Calculated properties

Within transition-state theory on r2SCAN+rVV10, the reaction O-H* + MoCl5 → O-MoCl4* + HCl at a full inhibitor layer of 1,3-diisopropylimidazol-2-ylidene (bound by IiPr + H* → C9H17N2*; 0.7 per nm²) on amorphous SiO2 with 4.1 OH per nm² (1.45 nm² cell, gas at 10 Pa) (remark: not checked against measurements; one patch of a glass that a learned potential made; the slab has a lower form; with estimated vibrations) is found to have a −kB d ln k_des/d(1/T) of the gaseous product at 400 °C of 0.47 eV, a log10 of the attempt frequency for desorption of the volatile product in s⁻¹ at 400 °C of 14.3 and a log10 k_des (k_des in s⁻¹) for the gaseous product at 400 °C of 10.8.
The reaction Ru(tmm)(CO)3 → Ru(tmm)(CO)2* + CO (Ru(tmm)(CO)3 = tricarbonyl(trimethylenemethane)ruthenium) at a full inhibitor layer of bis(dimethylamino)dimethylsilane (bound by SiMe2(NMe2)2 + H* → SiC4H12N* + C2H7N; 1.7 per nm²), less one molecule per cell, on OH-terminated amorphous HfO2 (6.7 OH nm⁻²) (1.19 nm² periodic slab, gas held at 10 Pa) was studied in transition-state theory on HSE06-D3(BJ)//r2SCAN+rVV10 (remark: not checked against measurements; one patch of a glass that a learned potential made; with estimated vibrations), where its −kB d ln k_des/d(1/T) of the gaseous product at 250 °C equals 0.41 eV and its log10 k_des (k_des in s⁻¹) for the gaseous product at 250 °C equals 9.9.
Within transition-state theory on ωB97M-V//r2SCAN+rVV10, the reaction [C2H2N3]* + HfCl4 → Cl* + [C2H2N3]HfCl3 at a full inhibitor layer of 1,2,4-triazole (bound by triazole + NH2* → C2H2N3* + NH3; 3.4 per nm²), less one molecule per cell, on amorphous Si3N4 with 4.3 NH2 and 4.3 NH per nm² (1.16 nm² cell, gas at 10 Pa) (remark: not checked against measurements; its edge-sharing tetrahedra may be unusually reactive; one patch of a glass that a learned potential made; the slab has a lower form; with estimated vibrations) is found to have a −kB d ln k_des/d(1/T) of the gaseous product at 250 °C of 0.91 eV and a log10 k_des (k_des in s⁻¹) for the gaseous product at 250 °C of 9.3.
The reaction O-H* + MoO2Cl2 → O-MoO2Cl* + HCl on amorphous TiO2 with 4.1 OH per nm² (1.46 nm² cell, gas at 10 Pa) was studied in transition-state theory on rev-vdW-DF2//r2SCAN+rVV10 (remark: not checked against measurements; one patch of a glass that a learned potential made), where its −kB d ln k_des/d(1/T) of the gaseous product at 250 °C equals 0.30 eV and its log10 k_des (k_des in s⁻¹) for the gaseous product at 250 °C equals 12.3.